First-principles data

gamma-SnF2 (P41212), electrons | HSE06+SOC | Seebeck coefficient at 600 K (doping 1e+18 per cm³) -640 μV/K | Seebeck coefficient at 600 K (doping 1e+19 per cm³) -442 μV/K | Seebeck coefficient at 600 K (doping 1e+20 per cm³) -252 μV/K | Seebeck coefficient at 600 K (doping 1e+21 per cm³) -108 μV/K
PbReO4Cl (Pmn21), p-type carriers | HSE06+SOC | Seebeck coefficient at 600 K (doping 1e+18 per cm³) 742 μV/K | Seebeck coefficient at 600 K (doping 1e+19 per cm³) 544 μV/K | Seebeck coefficient at 600 K (doping 1e+20 per cm³) 346 μV/K | Seebeck coefficient at 600 K (doping 1e+21 per cm³) 155 μV/K
bismuth selenide (P21/m), n-type carriers | r2SCAN+SOC (remark: The undoped crystal's own electrons and holes change the coefficient by 10 μV/K or more up to 10¹⁸ per cm³ at 600 K and up to 10¹⁹ at 900 K, and the second set's often at heavier doping and lower temperature too. Those values hang on the gap, and on giving electrons and holes the same relaxation time. r2SCAN usually makes a gap too narrow. HSE06 gives these bands a gap of 0.62 eV) | Seebeck coefficient at 600 K (doping 1e+18 per cm³) -373 μV/K | Seebeck coefficient at 600 K (doping 1e+19 per cm³) -303 μV/K | Seebeck coefficient at 600 K (doping 1e+20 per cm³) -156 μV/K | Seebeck coefficient at 600 K (doping 1e+21 per cm³) -33 μV/K
Ba3Si2P4 (C2/c), p-type carriers | HSE06+SOC | Seebeck coefficient at 600 K (doping 1e+18 per cm³) 656 μV/K | Seebeck coefficient at 600 K (doping 1e+19 per cm³) 458 μV/K | Seebeck coefficient at 600 K (doping 1e+20 per cm³) 263 μV/K | Seebeck coefficient at 600 K (doping 1e+21 per cm³) 85 μV/K